Simulation summary

Within LAK ΔSCF on r²SCAN geometries, amorphous InGaZnO4 (cooled at 270 K/ps) (defect-free, quenched sample 2) (remark: such values missed their lab check; a learned potential made the glass) is found to have an avg. O 1s − In 3d BE separation shift (sample minus In2O3 crystal) of 0.21 eV, a Δ(ΔBE) vs. crystalline β-Ga2O3 (mean O 1s BE minus mean Ga 2p BE) of -0.37 eV and an avg. O 1s − Zn 2p BE separation shift (sample minus ZnO crystal) of -0.32 eV.